DFT results

compound, system, method, remark, nuclear quadrupole coupling constant C_Q of ¹⁷O [MHz]
amorphous InGaZnO4 of low density (5.53 g/cm³), "O atom (bonded to 1 In and 2 Zn; 3.53 Å from the defect) at an O vacancy (charge 0; the missing O was bonded to 1 Ga and 3 Zn; nearest metals Zn at 1.7 Å, Ga at 1.8 Å, Zn at 2.2 Å, Zn at 3.3 Å and Zn at 3.5 Å)", LAK on r2SCAN geometries, such values missed their lab check; a learned potential made the glass, 3.49